With DFT (r2SCAN), we obtain for SnSb2 (space group P-3m1) a width of the photon-energy range with indefinite permittivity of 0.00 eV, a chroma √(a*² + b*²) of 0.00, a lightness index L* of 96, a red–green coordinate a* of 0.00, a CIE b* of 0.00 and a lowest principal plasma energy of 9.82 eV.
Calculations on SrCaAl4 (space group F-43m) with DFT (r2SCAN) yield a width of the photon-energy range with indefinite permittivity of 0.00 eV, a chroma √(a*² + b*²) of 10, a lightness index L* of 79, a red–green coordinate a* of 8, a CIE b* of -6 and a lowest principal plasma energy of 5.56 eV.
Calculations on Pd3ZnIn2 (space group P4/mmm) with DFT (r2SCAN) yield a width of the photon-energy range with indefinite permittivity of 0.00 eV, a chroma √(a*² + b*²) of 23, a lightness index L* of 75, a red–green coordinate a* of 21, a CIE b* of 11 and a lowest principal plasma energy of 6.73 eV.
With r2SCAN+rVV10, we obtain for Ba2N (space group R-3m) a width of the photon-energy range with indefinite permittivity of 0.30 eV, a chroma √(a*² + b*²) of 5, a lightness index L* of 61, a red–green coordinate a* of -4, a CIE b* of -3 and a lowest principal plasma energy of 0.71 eV.
With DFT (r2SCAN), we obtain for CaInAl (space group Pnma) a width of the photon-energy range with indefinite permittivity of 0.00 eV, a chroma √(a*² + b*²) of 3, a lightness index L* of 82, a red–green coordinate a* of -2, a CIE b* of -2 and a lowest principal plasma energy of 2.61 eV.
With DFT (r2SCAN), we obtain for Li2PtSi (space group F-43m) a width of the photon-energy range with indefinite permittivity of 0.00 eV, a chroma √(a*² + b*²) of 27, a lightness index L* of 92, a red–green coordinate a* of -3, a CIE b* of 27 and a lowest principal plasma energy of 7.73 eV.
Calculations on Mg2CrB6 (space group P6/mmm) with DFT (r2SCAN) yield a width of the photon-energy range with indefinite permittivity of 0.00 eV, a chroma √(a*² + b*²) of 1, a lightness index L* of 72, a red–green coordinate a* of 1, a CIE b* of 1 and a lowest principal plasma energy of 1.68 eV.
With DFT (r2SCAN), we obtain for Sc2B (space group R-3m) a width of the photon-energy range with indefinite permittivity of 0.00 eV, a chroma √(a*² + b*²) of 4, a lightness index L* of 72, a red–green coordinate a* of 4, a CIE b* of 0.00 and a lowest principal plasma energy of 2.47 eV.